{"formula": "isolated neutral Pd–Sb atom pair", "case": "state: lowest found, energy reference: free atoms", "xc": "scalar-relativistic r²SCAN", "remark": "not checked against measurements", "interaction energy at a separation of 0.35 Å [eV]": 8911.9, "interaction energy at a separation of 0.4 Å [eV]": 6154.8, "interaction energy at a separation of 0.45 Å [eV]": 4451.4, "interaction energy at a separation of 0.5 Å [eV]": 3315.5, "interaction energy at a separation of 0.6 Å [eV]": 1889.2, "interaction energy at a separation of 0.7 Å [eV]": 1084.8}
{"formula": "an isolated pair of neutral Sn and Hf atoms", "case": "lowest electronic state found, relative to the separate atoms", "xc": "scalar-relativistic ωB97M-V", "remark": "not checked against measurements; lacks spin-orbit coupling, which matters here", "interaction energy at a separation of 1.8 Å [eV]": 8.954, "interaction energy at a separation of 2 Å [eV]": 2.619, "interaction energy at a separation of 2.2 Å [eV]": -0.241, "interaction energy at a separation of 2.4 Å [eV]": -1.345}
{"formula": "isolated neutral Cr–Au atom pair", "case": "state: lowest found, energy reference: free atoms", "xc": "scalar-relativistic r²SCAN", "remark": "not checked against measurements", "interaction energy at a separation of 0.3 Å [eV]": 10471.6, "interaction energy at a separation of 0.35 Å [eV]": 6969.3, "interaction energy at a separation of 0.4 Å [eV]": 4742.2, "interaction energy at a separation of 0.45 Å [eV]": 3329.4, "interaction energy at a separation of 0.5 Å [eV]": 2405.7, "interaction energy at a separation of 0.6 Å [eV]": 1319.9}
{"formula": "isolated neutral Sb–Hg atom pair", "case": "state: lowest found, energy reference: free atoms", "xc": "scalar-relativistic MP2", "remark": "not checked against measurements", "interaction energy at a separation of 1.5 Å [eV]": 39.64, "interaction energy at a separation of 1.6 Å [eV]": 25.82, "interaction energy at a separation of 1.8 Å [eV]": 10.90, "interaction energy at a separation of 2 Å [eV]": 4.542, "interaction energy at a separation of 2.2 Å [eV]": 1.942, "interaction energy at a separation of 2.4 Å [eV]": 1.025}
{"formula": "isolated neutral Rb–Pt atom pair", "case": "state: lowest found, energy reference: free atoms", "xc": "scalar-relativistic LDA", "remark": "not checked against measurements", "interaction energy at a separation of 0.35 Å [eV]": 9783.5, "interaction energy at a separation of 0.4 Å [eV]": 6738.3, "interaction energy at a separation of 0.45 Å [eV]": 4741.7, "interaction energy at a separation of 0.5 Å [eV]": 3363.4, "interaction energy at a separation of 0.6 Å [eV]": 1788.1, "interaction energy at a separation of 0.7 Å [eV]": 1030.3}
{"formula": "an isolated pair of neutral C and Cl atoms", "case": "lowest electronic state found, relative to the separate atoms", "xc": "scalar-relativistic r²SCAN", "remark": "not checked against measurements", "interaction energy at a separation of 1.4 Å [eV]": -3.120}
{"formula": "an isolated pair of neutral Ne and Ir atoms", "case": "lowest electronic state found, relative to the separate atoms", "xc": "scalar-relativistic ωB97M-V", "remark": "not checked against measurements", "interaction energy at a separation of 0.25 Å [eV]": 7369.4, "interaction energy at a separation of 0.3 Å [eV]": 4713.9, "interaction energy at a separation of 0.35 Å [eV]": 3146.6, "interaction energy at a separation of 0.4 Å [eV]": 2187.8, "interaction energy at a separation of 0.45 Å [eV]": 1565.9, "interaction energy at a separation of 0.5 Å [eV]": 1138.5}
{"formula": "isolated neutral Be–W atom pair", "case": "state: lowest found, energy reference: free atoms", "xc": "scalar-relativistic ωB97M-V", "remark": "not checked against measurements", "interaction energy at a separation of 0.15 Å [eV]": 8737.7, "interaction energy at a separation of 0.2 Å [eV]": 4815.1, "interaction energy at a separation of 0.25 Å [eV]": 2922.4, "interaction energy at a separation of 0.3 Å [eV]": 1907.1, "interaction energy at a separation of 0.35 Å [eV]": 1300.2, "interaction energy at a separation of 0.4 Å [eV]": 909.4}